Calculated properties

Task: estimate the PBE+D3(BJ) result for a 2D slab of In2Te3 (indium telluride) (parallel bilayer, Te-on-Te stacking).
Answer: workfunction 5.31 eV

Q: What does DFT (LDA) give for a 2D slab of Ge1 Sb2 Se4 (parallel bilayer, Se-on-Se stacking) (remark: doubtful)?
A: The workfunction is 4.61 eV.

Q: What does DFT-HSE06 give for a 2D slab of C (remark: doubtful)?
A: The workfunction is 4.31 eV.

Task: estimate the PBE+D3(BJ) result for a 2D slab of NbS2 (niobium sulfide) (bilayer, 0° twist, S atop Nb).
Answer: workfunction 5.35 eV

Task: estimate the DFT-PBEsol result for a sheet of GeBi2SeTe3 (two layers, turned 180°, Se over a deeper Te) (remark: doubtful).
Answer: workfunction 3.87 eV

Task: estimate the PBE+D3(BJ) result for a 2D slab of TaS2 (tantalum sulfide) (bilayer, 0° twist, S atop Ta).
Answer: workfunction 5.06 eV

Q: What does PBE+D3(BJ)+SOC give for a 2D slab of Br1 C1 Ga1 (parallel bilayer, Br-on-Br stacking)?
A: The workfunction is 5.50 eV.

Task: estimate the PW91 result for a sheet of PtClBr (two layers, turned 180°, Br over Br) (remark: doubtful).
Answer: workfunction 5.32 eV

Q: What does DFT-r2SCAN give for a 2D slab of TiSe2 (titanium selenide) (bilayer, 180° twist, Se above subsurface Se) (remark: doubtful)?
A: The workfunction is 5.41 eV.

Task: estimate the r²SCAN+SOC result for a sheet of ScGe2SbS5 (two layers, parallel, S over S) (remark: doubtful).
Answer: workfunction 6.51 eV

Task: estimate the DFT (LDA) result for a 2D slab of S1 Sn1 Te1 (parallel bilayer, Te-on-Te stacking) (remark: doubtful).
Answer: workfunction 5.71 eV

Q: What does PBE+D3(BJ) give for a 2D slab of As1 Br1 Cd2 (180°-twisted bilayer, Cd-on-Cd stacking) (remark: doubtful)?
A: The workfunction is 4.55 eV.